We ran PBE+D3(BJ) on Ga4Te2SeS (space group P3m1) and found that its mean electron effective mass is 0.14 m_e.
When ScGa2B3N6 (space group Cm) is calculated with PBEsol (remark: doubtful), the mean electron effective mass is 0.82 m_e.
We ran PBE+D3(BJ) on In2PI (space group R3m, rhombohedral) (at 1 GPa) (remark: doubtful) and found that its mean electron effective mass is 0.38 m_e.
When ScGa2Al3N6 (space group P3m1, trigonal) is calculated with RPBE, the mean electron effective mass is 1.02 m_e.